Al1 In1 O3 in Cm, ε_biax = -3% in the (001) plane by PBEsol -> longest distance from O to its first shell of neighbours 2.194 Å, strain normal to the (001) plane 1.575 %